Simulation summary

With r²SCAN with HSE06 band edges, we obtain for a Ba-on-Y antisite in Y<sub>4</sub>BaSi<sub>5</sub>O<sub>17</sub> (P2<sub>1</sub>/m, #11) (site 4f at 0.35 0.66 0.02, in the growth that favours it most) (remark: further charges may be stable) a defect formation energy at mid-gap of 0.84 eV. Calculations on Cl on O's site in CdO (Fm-3m) (in the growth that favours it most) with r²SCAN with HSE06 band edges (remark: further charges may be stable) yield a defect formation energy at mid-gap of -0.24 eV.